beta-Si3N4 [P63/m] (+3% biaxial strain in the (11-20) plane) was studied in GFN1-xTB (tight binding), where its conduction-band effective mass equals 1.00 m₀. Experiment gives Si3N4 (amorphous) an electron mass of 0.5 m_e (film, approximate value).
Within PBEsol, AlAsGaP [No. 160] (-0.5% biaxial strain in the (11-20) plane) (remark: without LO-TO splitting) is found to have a highest phonon wavenumber at q = 0 (without LO–TO splitting) of 424 1/cm.
Within PBE, ilmenite-type MgO$_3$Ti is found to have a calculated lowest direct bandgap of 3.774 eV. Experimentally, it has a band gap of 3.7 eV (298 K).
Within PBE, NaCl-type CdTe is found to have an average v$_F$ of 5.389 10⁵ m/s, a Hill shear modulus of 18.74 GPa, a VRH Young's modulus of 49.66 GPa, an elastic modulus C$_{11}$ of 83.96 GPa, an elastic modulus C$_{12}$ of 28.78 GPa and an elastic modulus C$_{44}$ of 14.41 GPa. When CdTe (F-43m) is measured, the shear modulus is 14 GPa (polycrystal, 298 K). When CdTe (zincblende, F-43m) is measured, the Young's modulus is 37 GPa.
Within PBEsol, BGa$_2$N$_4$Sc [No. 187] is found to have a DOS within ~0.2 eV of E$_F$ of 0.199 states/eV per atom.
CsO [No. 71] (+3% uniaxial strain along [001]) was studied in GLLB-SC, where its conduction-band effective mass equals 0.74 m₀.
Within GFN1-xTB (tight binding), B3 AlP is found to have an average volume per atom of 21.5 Å3/atom.
AuBiO$_2$ [No. 99] (on the lattice of AgBiO2) was studied in vdW-DF2, where its Fermi-level density of states equals 0.184 states/eV per atom and its average v$_F$ equals 1.924 10⁵ m/s.
AsLiSe$_2$ [No. 12] (started as C2/m) was studied in PBE+D3 (remark: without LO-TO splitting), where its highest phonon wavenumber at q = 0 (without LO–TO splitting) equals 267 1/cm.
Li$_3$Mn [No. 123] was studied in PBE, where its average volume per atom equals 16.7 Å3/atom.
orthorhombic HfNbVWO8 [Pmmm] was studied in r2SCAN, where its net spin moment equals 0.22 Bohr magnetons per atom.
Within PBE, Al2PAs [R3m] (on the lattice of Ga2PAs) is found to have a B$_0$ of 71 GPa.
Within rev-vdW-DF2, H$_4$Mg$_3$O$_5$ [No. 164] (-2% uniaxial strain along [1-100]) is found to have a hole effective mass (harmonic mean over directions) of 1.273 m₀, a strain energy of 1.986 meV/atom and a uniaxial stress (+ tensile, − compressive) of -3.443 GPa.
Mo$_3$O$_{12}$W [No. 6] (+2% uniaxial strain along [100]) was studied in rVV10, where its average volume per atom equals 13.0 Å3/atom.
Within LDA, F$_2$N$_2$PbSi [No. 65] (remark: doubtful) is found to have a softest optical mode frequency at q = 0 (negative if unstable) of -139.6 1/cm.
B$_2$NP [No. 160] was studied in GFN1-xTB (tight binding), where its B$_0$ equals 214 GPa.